Simulation summary

[hybrid DFT (HSE06)] Ir4CuGa3 (space group I4/mmm, no. 139), Ga_Cu (q = 0) center, supercell of 32 atoms: DOS within ~0.4 eV of EF = 0.179 states/eV per atom
[HSE12s] BaMgZn2Ga2 (space group P-3m1): DOS within ~0.4 eV of EF = 0.398 states/eV per atom
[DFT (PBEsol)] Fe3Co2Ni7 (space group Pm, no. 6): DOS within ~0.4 eV of EF = 0.820 states/eV per atom, spin polarization near the Fermi level = -47.58 %, maximum atom-resolved spin moment = 2.782 μB
[optB88-vdW] Ba8Rh3Ag (space group R-3m, no. 166), V_Rh (q = 0) center, supercell of 24 atoms: DOS within ~0.4 eV of EF = 0.667 states/eV per atom
[GFN1-xTB (tight binding)] Ge7C (space group P-43m), neutral Ge vacancy (next to 1 C), 32-atom cell: DOS within ~0.4 eV of EF = 0.347 states/eV per atom
[hybrid DFT (HSE06)] In2GaBSb4 (space group Pmm2): DOS within ~0.4 eV of EF = 0.027 states/eV per atom
[vdW-DF3-opt1] W3As5Br (space group C2/m, no. 12), dopants close together: DOS within ~0.4 eV of EF = 0.449 states/eV per atom
[r2SCAN+rVV10+SOC] La2Cu3ZnAl4 (space group P-4m2, no. 115), V_Al (q = 0) center (site 3 of 3), supercell of 30 atoms: DOS within ~0.4 eV of EF = 0.584 states/eV per atom
[DFT (r2SCAN)] MgY2ScC (space group P4/mmm): DOS within ~0.4 eV of EF = 0.836 states/eV per atom
[DFT (r2SCAN)] Sc3Si (space group Pnma, no. 62), V_Sc (q = 0) center (3-fold site), supercell of 32 atoms: DOS within ~0.4 eV of EF = 1.116 states/eV per atom
[HSEsol] Zr3TiO (space group Pm-3m, no. 221), V_O (q = 0) center, supercell of 35 atoms: DOS within ~0.4 eV of EF = 0.688 states/eV per atom
[DFT (PBEsol)] Sc2SbBi (space group R-3m, no. 166), V_Sc (q = 0) center, supercell of 28 atoms: DOS within ~0.4 eV of EF = 0.350 states/eV per atom
[DFT (PBEsol)] La8P3Se5 (space group R-3m, no. 166), V_Se (q = 0) center (site 2 of 3), supercell of 32 atoms: DOS within ~0.4 eV of EF = 0.513 states/eV per atom
[TM] HfCoPt2 (space group P4/mmm, no. 123), Au_Pt center, 25% Au substitution: DOS within ~0.4 eV of EF = 0.394 states/eV per atom, spin polarization near the Fermi level = -59.67 %, total spin moment ms of the cell = 0.830 μB, maximum atom-resolved spin moment = 0.591 μB
[DFT (PBEsol)] TaWGeSi3 (space group P4mm, no. 99), Nb_W center, on 1 of 4 sublattice sites: DOS within ~0.4 eV of EF = 0.252 states/eV per atom
[hybrid DFT (HSE06)] Ru2Rh (space group P-3m1, no. 164), Ru_Rh (q = 0) center, supercell of 54 atoms: DOS within ~0.4 eV of EF = 0.793 states/eV per atom
[DFT (PBEsol)] Pd7Au (space group Fm-3m), Li substituting for Pd (next to 2 Au and 10 Pd), 1 in 28: DOS within ~0.4 eV of EF = 1.450 states/eV per atom
[r2SCAN+SOC] Ti12AgIn3 (space group P4/mmm, no. 123), Si_In center (site 2 of 2), on 1 of 6 sublattice sites: DOS within ~0.4 eV of EF = 1.222 states/eV per atom
[DFT (PBEsol)] Ca3GaO (space group Pm-3m, no. 221), In_Ga center, on 1 of 8 sublattice sites: DOS within ~0.4 eV of EF = 0.563 states/eV per atom
[BEEF-vdW] V4Al5 (space group I4/mmm, no. 139), Nb_V center, on 1 of 12 sublattice sites: DOS within ~0.4 eV of EF = 0.728 states/eV per atom
[r2SCAN+rVV10] AgCu15Al4 (space group P4/mmm, no. 123), Ge_Al center (site 2 of 2), 12.5% Ge substitution: DOS within ~0.4 eV of EF = 0.267 states/eV per atom
[HISS] famatinite (Cu3SbS4): DOS within ~0.4 eV of EF = 0.010 states/eV per atom
[DFT (r2SCAN)] Pd5SnSi (space group P4/mmm, no. 123), V_Si (q = 0) center, supercell of 28 atoms: DOS within ~0.4 eV of EF = 0.368 states/eV per atom
[AM05] Ca2RuPt3Si4 (space group P-4m2), neutral Ca-on-Si antisite (site 2 of 3), 40-atom cell: DOS within ~0.4 eV of EF = 0.382 states/eV per atom
[DFT (r2SCAN)] Ge9Si2C (space group P3m1, no. 156): DOS within ~0.4 eV of EF = 0.082 states/eV per atom
[DFT-LDA] Co2Ga3 (space group P-3m1, no. 164), Hg_Ga center (11-fold site), 16.7% Hg substitution: DOS within ~0.4 eV of EF = 0.814 states/eV per atom
[DFT (PBEsol)] Cr3Si (space group Pm-3n), Sn substituting for Si, 1 in 8: DOS within ~0.4 eV of EF = 0.707 states/eV per atom
[TM] FeCo2Al4 (space group I4/mmm, no. 139): DOS within ~0.4 eV of EF = 0.428 states/eV per atom, spin polarization near the Fermi level = 4.51 %, maximum atom-resolved spin moment = 0.200 μB
[optB88-vdW] Pt7Sn (space group Fm-3m), neutral Pt vacancy (next to 12 Pt), 32-atom cell: DOS within ~0.4 eV of EF = 1.022 states/eV per atom
[vdW-DF3-opt2] VPdNi4 (space group F-43m, no. 216), Au_Pd center, on 1 of 4 sublattice sites: DOS within ~0.4 eV of EF = 1.035 states/eV per atom
[vdW-DF3-opt1] IrPdNi2Si2 (space group P4mm, no. 99): DOS within ~0.4 eV of EF = 0.391 states/eV per atom
[r2SCAN+D3(BJ)-ATM] Mg2ZnGa9 (space group P4/mmm, no. 123): DOS within ~0.4 eV of EF = 0.330 states/eV per atom